Computed values

## Mo (Im3̄m), interstitial B paired with interstitial C, 108-site supercell, 3.67 Å apart, sharing 1 host neighbour, B beside 6 Mo, C beside 6 Mo
r2SCAN results
change in the relaxation volume on pairing: -0.2 Å³
largest displacement of a host atom: 0.44 Å
Bader charge of B: -1.00 e
shortest B-Mo distance: 1.98 Å
Bader charge of C: -1.50 e
shortest C-Mo distance: 1.97 Å